Formula  Symmetry  Method  Result
CaGa2Ge  Pnma, orthorhombic  r2SCAN  unscreened plasma frequency 2.87 eV; rms electron group velocity at E_F 5.43 ×10⁵ m/s; ρλ 36.3 ×10⁻¹⁶ Ω m²; smallest intraband plasma frequency 1.52 eV; largest intraband plasma frequency 4.41 eV; product of bulk resistivity and mean free path (ρ_0λ) along the optimal axis 17.5 ×10⁻¹⁶ Ω m²
Hf2Pt3Zn  P4mm, tetragonal  r2SCAN  R at λ = 450 nm 45 %; R at λ = 550 nm 45 %; R at λ = 633 nm 42 %; R at λ = 650 nm 42 %
SrPt4As6  C2/c, monoclinic  r2SCAN  rigidity modulus 60.8 GPa; modulus of elasticity in tension 157 GPa; ν 0.29; mass density 10 g/cm3; bulk modulus under hydrostatic loading 127 GPa; universal elastic anisotropy (A_U) 0.61
Ti5P2Te4  R-3m, rhombohedral  r²SCAN+rVV10  average volume per atom 20.5 Å³ per atom
C10H15N5O4  P21, monoclinic  r²SCAN+rVV10  computed minimum vertical gap between the valence and conduction bands 3.71 eV
CuScSnTeSe2  Cmcm  r²SCAN shifted to the HSE06 gap  refractive index n along [100] at λ = 589 nm 5.00; b-axis refractive index at 589 nm 4.76; refractive index along the c axis at 589 nm 4.56
YbIrGe  Pnma, orthorhombic  r2SCAN  absolute local spin moment on Yb including SOC 0.26 μB
CaMgVF6  P-31c, trigonal  r²SCAN+U  rigidity modulus 34.1 GPa; modulus of elasticity in tension 89.6 GPa; ν 0.31; mass density 3.25 g/cm3; bulk modulus under hydrostatic loading 77.9 GPa; universal elastic anisotropy (A_U) 0.86
CrCmTeO6  P-31c, trigonal  r²SCAN+U  width of the fully spin-polarized energy window below the VBM 0.30 eV; absolute difference between majority- and minority-spin CBM energies 0.47 eV
Sr7Ca  P-6m2  r2SCAN  magnetic polarization J 0.002 T
C10H16O4  P-1, triclinic  r²SCAN+rVV10  ⟨q_Bader⟩(C) 0.31 e; ⟨q_Bader⟩(H) 0.10 e; ⟨q_Bader⟩(O) -1.16 e
RhCu6  R-3m, rhombohedral  r2SCAN  interband ε_2 at 3 eV 9.2; interband ε_2 at 5 eV 4.7
MgIr3Ga2  P4/mmm, tetragonal  r2SCAN  rigidity modulus 105 GPa; modulus of elasticity in tension 271 GPa; ν 0.28; mass density 14.6 g/cm3; bulk modulus under hydrostatic loading 209 GPa; universal elastic anisotropy (A_U) 0.03
SrCa2Ag2Sn2  R-3m, rhombohedral  r2SCAN  modulus of the calcium nuclear quadrupole coupling e²Qq/h 0.699 MHz; highest nuclear quadrupole resonance frequency of calcium 0.150 MHz; main component V_zz of the EFG tensor at Ag 15.5 ×10²¹ V/m²; η_Q(Ag) 0.00; main component V_zz of the EFG tensor at Sn 0.91 ×10²¹ V/m²; η_Q(Sn) 0.00
NaTlCeS3  P21/m, monoclinic  r²SCAN+rVV10  average volume per atom 25.2 Å³ per atom
Y2Pd3AgSi4  P-4m2, tetragonal  r2SCAN  formation energy from the elements -0.78 eV per atom
Ag2Ga3Al4  C2/m  r2SCAN  spectral width of the indefinite-permittivity range 0.00 eV; absorptive part ε_2 of the interband dielectric function averaged from 800 to 2500 nm 86
K4U3O10  Cmmm, orthorhombic  r²SCAN+U  VB1–VB2 splitting in the spin channel of the VBM 0.00 eV; magnitude of the VBM offset between spin channels 0.47 eV
C20H32Cl2MnN4O12  P-1  r²SCAN+rVV10  DOS effective mass m_d* of the conduction band 2.3 m0; effective DOS N_c (T = 300 K) 8.7e+19 per cm³; energy separation to the next conduction band of the same spin 0.34 eV; opposite-spin CB edge relative to the overall CB minimum 0.00 eV; density-of-states mass m_d* for holes 14 m0; effective density of states at the valence band edge at room temperature 1.3e+21 per cm³
MgPt3Si  Cm, monoclinic  r2SCAN  minimum platinum–silicon bond distance d_min 2.32 angstrom; minimum magnesium–platinum bond distance d_min 2.77 angstrom
Ta3Mo2B6  Cmmm  r2SCAN  bulk modulus B 314 GPa
Ni2HfSb  P63/mmc, hexagonal  r2SCAN  average volume per atom 15.6 Å³ per atom
VFeAs2  Pmn21  r2SCAN  average volume per atom 14.9 Å³ per atom
Cr3SeBr7  P3m1, trigonal  r²SCAN+U+rVV10  DOS effective mass m_d* of the conduction band 3.2 m0; effective DOS N_c (T = 300 K) 1.4e+20 per cm³; energy separation to the next conduction band of the same spin 0.00 eV; opposite-spin CB edge relative to the overall CB minimum 1.27 eV; hole eff. mass 4.1 m0; density-of-states mass m_d* for holes 5.5 m0